Calculated properties

Q: What does PBE disordered spins, mean field give for FeCoSi (P-3m1) (transition: Curie)?
A: The mean-field Curie temperature from disordered local moments is 717 K.

Q: What does r2SCAN disordered spins, mean field give for MnFe2O4 (manganous ferrite) (R3m) (transition: Curie)?
A: The mean-field Curie temperature from disordered local moments is 1250 K.